| compound | symmetry | system | method | largest shift of a host atom [Å] |
|---|---|---|---|---|
| potassium actinium bismuth selenide K2AcBiSe4 | P2/m | neutral Se_i defect, 32-atom cell | r2SCAN | 1.185 |
| SbP | P-1 | neutral Sb-on-P antisite, 36-atom cell | r2SCAN+D3(BJ) | 0.237 |
| Al2As5Ga4P | P1 | neutral H_i defect, 24-atom cell | r2SCAN | 0.498 |
| cerium iridium antimonide CeIrSb | Pnma | neutral v_Ce defect, 24-atom cell | r2SCAN | 0.236 |
| ordered Ge0.5Si0.5O2 | P-421m | neutral O_i defect, 24-atom cell | r2SCAN | 0.700 |
| BGa3N3P | P3m1 | neutral H_i defect, 32-atom cell | r2SCAN | 0.479 |
| CrF5K2O | C2/c | neutral He_i defect, 36-atom cell | r2SCAN | 0.052 |
| calcium lead iodide Ca2PbI6 | P-31m | neutral I_i defect, 27-atom cell | r2SCAN+D3(BJ) | 1.554 |
| GeIKO6 | P312 | neutral O_i defect, 27-atom cell | HSE06 | 0.782 |
| KSrRhH6 | F-43m | neutral Rh vacancy, 36-atom cell | r2SCAN | 2.202 |
| indium bismuth telluride InBi2Te4 | R-3m | neutral Bi_i defect, 28-atom cell | r2SCAN+D3(BJ) | 0.327 |
| Sn3Si4C3 | P1 | neutral Si vacancy (site 3 of 4), 30-atom cell | r2SCAN | 1.912 |
| W-Cr compound WCr4 | I4/m | neutral O_i defect, 25-atom cell | r2SCAN | 0.378 |
| magnesium bismuth nitride Mg2BiN | R-3m | neutral Bi_i defect, 28-atom cell | r2SCAN | 1.326 |
| Ru-Ni-Cu-Al compound RuNiCu8Al2 | P3m1 | neutral Ru_Cu defect (site 8 of 8), 36-atom cell | r2SCAN | 0.186 |
| ordered Hf0.75Ti0.25SSe | P-3m1 | neutral Hf_i defect, 36-atom cell | r2SCAN+D3(BJ) | 0.094 |
| Ba3Bi4O12 | Im-3 | neutral Bi interstitial, 38-atom cell | PBEsol | 2.578 |
| tetragonal perovskite NbO3Sr | I4/mcm | neutral O_i defect, 30-atom cell | r2SCAN | 1.092 |
| lithium strontium chromium fluoride LiSrCrF6 | P312 | neutral Cr_i defect, 27-atom cell | r2SCAN | 0.354 |
| Pd5HgAs | P4/mmm | neutral B interstitial, 28-atom cell | r2SCAN | 0.272 |
| MnCr2GeSe6 | R3 | neutral Xe interstitial, 30-atom cell | r2SCAN | 1.815 |
| Y-Ni-In compound YNi4In | F-43m | neutral N_i defect, 24-atom cell | r2SCAN | 0.468 |
| Pt8Au | I4/mmm | neutral N interstitial, 27-atom cell | r2SCAN | 0.187 |
| ordered Sn0.25Ge0.375Si0.375 | Amm2 | neutral H_i defect, 32-atom cell | r2SCAN | 0.502 |